Calculated properties

PBEsol+D3(BJ) predicts that the Te2GeO6 (010) surface [P21/c, #14] (13.7 Å film) has a conduction band minimum below the vacuum level of 4.16 eV.
PBEsol predicts that the orthorhombic LaScO3 (001) surface [Pnma, #62] (5.6 Å film) has a conduction band minimum below the vacuum level of 2.13 eV.